Simulation summary

Crystal	Symmetry	Case	Theory	Remark	Segregation energy per In atom from the bulk to the relaxed fracture surface (negative for an embrittler) [eV]	Relative shift of the relaxed separation work from the pure-crystal value [%]	Relaxed W_sep (total for the two surfaces) [J m-2]
cobalt disilicide	Fm-3m	(111) cleavage through a layer of substitutional In on Si sites, fluorite-type structure, 2.05 In per nm² or 1 per 4 primitive cells of the plane, neutral cell, cut between atomic planes 1.53 Å apart, with Si outermost on both sides	r2SCAN+rVV10 on r2SCAN geometries	not checked against measurements	-1.68	-14.3	3.29